Formula, Space group, Case, Method, Remark, Result
In2AlSbAs2, I-4m2, "neutral Al vacancy, under -3% of biaxial strain in the (001) plane (on the ordered crystal's own axes), 30-atom cell", HSE06, -, net μ_spin per cell 1 Bohr magnetons; largest local magnetic moment (spin contribution) 0.078 Bohr magnetons
Ga5AlSb6, "P3m1, No. 156", "neutral vacancy on the gallium sublattice (site 1 of 5), supercell size: 36 atoms", PBEsol, doubtful, net μ_spin per cell 1 Bohr magnetons
Ba3Zr2HfO9, "P-3m1, No. 164", "indium on the barium site (site 2 of 2), 1 out of 6", PBE, "doubtful: the moment doesn't fit the electron count, so bands are partly filled on this k-mesh", net μ_spin per cell 0.875 Bohr magnetons; largest local magnetic moment (spin contribution) 0.335 Bohr magnetons
ordered Mg0.25Zn0.75Te, "P-43m, No. 215", "neutral vacancy on the magnesium sublattice, supercell size: 32 atoms", HSEsol, doubtful, net μ_spin per cell 2 Bohr magnetons
Al2B3N5, "Cm, No. 8", "zinc on the aluminum site (site 1 of 2), 1 out of 6", HSE06, doubtful, net μ_spin per cell 0.000 Bohr magnetons; largest local magnetic moment (spin contribution) 0.001 Bohr magnetons
Na2PtC2, "P-3m1, No. 164", "neutral vacancy on the sodium sublattice, supercell size: 30 atoms", r2SCAN, -, net μ_spin per cell 1 Bohr magnetons; largest local magnetic moment (spin contribution) 0.114 Bohr magnetons
MoSeTe, "P-6m2, No. 187", "neutral vacancy on the molybdenum sublattice (next to 6 Se), supercell size: 24 atoms", rev-vdW-DF2, "doubtful: the moment doesn't fit the electron count, so bands are partly filled on this k-mesh", net μ_spin per cell 1.434 Bohr magnetons; largest local magnetic moment (spin contribution) 0.221 Bohr magnetons
InGa2P3, P63mc, "neutral In vacancy, 36-atom cell", LDA, doubtful, net μ_spin per cell 0.950 Bohr magnetons
ZrNBr, Pmmn, "neutral Br vacancy, 24-atom cell", LDA, doubtful, net μ_spin per cell 0.000 Bohr magnetons; largest local magnetic moment (spin contribution) 0.000 Bohr magnetons
TaNbO5, "P2/m, No. 10", "nitrogen on the oxygen site (site 2 of 6), 1 out of 20", PBEsol, -, net μ_spin per cell 1 Bohr magnetons; largest local magnetic moment (spin contribution) 0.547 Bohr magnetons
La2Si3O9, "P63/m, No. 176", "gallium on the silicon site, 1 out of 6", r2SCAN, -, net μ_spin per cell 1 Bohr magnetons; largest local magnetic moment (spin contribution) 0.121 Bohr magnetons
delafossite copper scandium oxide, "R-3m, No. 166", "neutral vacancy on the scandium sublattice, supercell size: 28 atoms", PBEsol, doubtful, net μ_spin per cell 1.056 Bohr magnetons; largest local magnetic moment (spin contribution) 0.225 Bohr magnetons